Relaxed structures from a DFT study of the gas-phase silylation Co(CH2CHCH2)(CO)3 + SiHCl3 → Co(SiCl3)(CO)3 + CH3CHCH2

They can include metastable forms and fragments. Learned potentials proposed many of the starting structures.

The products' complex (6 C, 3 Cl, 1 Co, 6 H, 3 O and 1 Si atoms, singlet), relaxed in ωB97X-D3(BJ):
20
pbc="F F F"
Co 0.582 0.127 0.612
C -0.457 1.407 -0.71
H -0.923 2.224 -0.15
H 0.239 1.708 -1.494
C -1.058 0.154 -0.747
H -0.809 -0.495 -1.594
C -2.379 -0.175 -0.095
H -3.192 -0.066 -0.833
H -2.601 0.494 0.75
C 0.434 -1.492 1.329
O 0.316 -2.509 1.829
C -0.231 0.948 2.015
O -0.716 1.468 2.901
C 2.105 1.069 0.727
O 3.06 1.683 0.809
Cl 2.073 0.095 -2.654
Si 1.692 -1.017 -0.963
H -2.404 -1.214 0.268
Cl 0.747 -2.708 -1.671
Cl 3.523 -1.701 -0.328
